crystal; symmetry; theory; net magnetic moment μ [μ_B/atom]
Al2MgGe2; P-3m1; r2SCAN; 0.00
Mn8Be3B6; Cmmm; r2SCAN; 1.12
Bi3LaS6; Pmn2_1; r2SCAN+rVV10; 0.00
BiCa2; I4/mmm; r2SCAN+rVV10; 0.00
In4Ba; I4/mmm; r2SCAN; 0.00
Na3AsS4; Cmc21; r2SCAN; 0.00
YPd7As2; I4/mmm; r2SCAN; 0.00
KAu3S2; P-3m1; r2SCAN+rVV10; 0.00
Y4C7; P2_1/c; r2SCAN; 0.00
GeMoAsTe2; P-3m1; rev-vdW-DF2; 0.00
beta-lead tellurite; -; r2SCAN+rVV10; 0.00
NiSi3; R3m; PBEsol; 0.00
VLi2O3; C2/m; r2SCAN; 0.00
AgCaSb; P6_3mc; r2SCAN; 0.00
RuRe3; Imm2; r2SCAN; 0.00
ScY2Si2; P4/mbm; r2SCAN+rVV10; 0.12